r2SCAN on r2SCAN+rVV10 geometries run on Mo(110) (clean surface), surface Mo atom (bonded to 10 Mo, and to Hf of the adsorbate; 0.1 Å below the adsorbate-free surface's top heavy atom) beside intact adsorbed Hf(OiPr)4, surface concentration Γ = 0.65 nm⁻² finished: ground-state partial charge on Mo from Bader analysis = -0.28 e, Bader atomic charge q(Mo) in the core-hole final state, hole charge counted = -0.74 e